First-principles data

With r2SCAN+rVV10, we obtain for Ta3Te2 [Cmme, No. 67] a spin polarisation of the current, negative for the minority spin of 0.0 %, a root-mean-square Fermi velocity of 2.61 10⁵ m/s, a lowest plasma frequency of any direction of 0.50 eV, a resistivity times mean free path of 104.8 10⁻¹⁶ Ω m², a resistivity times mean free path, along the best axis of 42.9 10⁻¹⁶ Ω m² and a resistivity times mean free path, along the worst axis of 464.3 10⁻¹⁶ Ω m².

Calculations on Hg2(BF4)F [Imm2, No. 44] with HSE06 with spin-orbit coupling yield a share of the conduction edge's spins on one axis in HSE06 of 99 %, a spin splitting at the conduction edge in HSE06 of 2 meV, a band gap with spin-orbit coupling in HSE06 of 4.00 eV, a spin splitting at the valence edge in HSE06 of 2 meV, a Rashba coefficient of the conduction edge in HSE06 of 0.17 eV Å and an overall share of the conduction edge's spins on one axis in HSE06 of 99 %.

Calculations on PbLaLuS4 [Pnma] with DD-r2SCANH with spin-orbit coupling yield a calculated band gap of 2.91 eV.

Calculations on KCuS [P21/m, No. 11] (element: Cu) with PET-OMAD, harmonic (on a structure that the potential relaxed and DFT didn't) yield a lowest optical phonon at Γ (negative if imaginary) by a learned potential of 66 cm⁻¹, a highest phonon at Γ without the LO shift by a learned potential of 421 cm⁻¹, a lowest phonon among the waves that double the cell (negative if imaginary) by a learned potential of -8 cm⁻¹ and a top of the phonon spectrum by a learned potential of 426 cm⁻¹.

With DFT-PBEsol, we obtain for OsBe2 [Fd-3m] a volume of 9.5 Å³ per atom.

With r2SCAN+rVV10, we obtain for beta-MgMoO4 a density of 3.86 g/cm³, an energy above competing phases of 18 meV/atom and a cohesive energy of 5.71 eV/atom.

Calculations on Sr3Al2Si4 [P-3m1, No. 164] with DFT-PBE yield an energy of formation of -0.37 eV per atom.

Calculations on PtAg [P-6m2, No. 187] with DFT-r2SCAN yield an energy of formation of -0.07 eV per atom.

Calculations on Ac2ThO4Te [P4/mmm, No. 123] with DFT-r2SCAN yield a density of 8.85 g/cm³, an energy above competing phases of 35 meV/atom and a cohesive energy of 6.92 eV/atom.

With DFT-r2SCAN, we obtain for KHfTiN3 [I4mm, No. 107] a mean electron mass of 0.38 electron masses.

With r2SCAN+rVV10, we obtain for CaHgCl4 [P4/nbm, No. 125] a calculated band gap of 3.19 eV.

With DFT-r2SCAN, we obtain for Li2Pd2Al [R-3m, No. 166] an energy of formation of -0.61 eV per atom.

With DFT-r2SCAN, we obtain for Lu2PS [P4/mmm] a phonon-limited resistivity at 300 K along the best direction in r2SCAN of 13.93 μΩ cm, a ratio of the highest to the lowest resistivity by direction in r2SCAN of 1.13, a phonon-limited resistivity at 77 K by Ziman's formula in r2SCAN of 2.48 μΩ cm, a rise of the phonon-limited resistivity with temperature at 300 K in r2SCAN of 0.366 % per K, a Drude lifetime of the electrons at 300 K in r2SCAN of 11.0 fs and a plasma energy in r2SCAN of 5.42 eV.

With derived from harmonic phonons (r2SCAN, with PBEsol+U's Born charges), we obtain for Ni(OH)2 [Cm] a harmonic heat capacity per volume at 298 K by r2SCAN of 3.17 MJ/(m³·K).

Calculations on KLiF2 [I-42d] with DFT-HSE06 yield a calculated least direct gap of 8.74 eV.

Calculations on BaCu2Sb2 [P4/nmm] with DFT-r2SCAN yield a calculated band gap of 0.00 eV.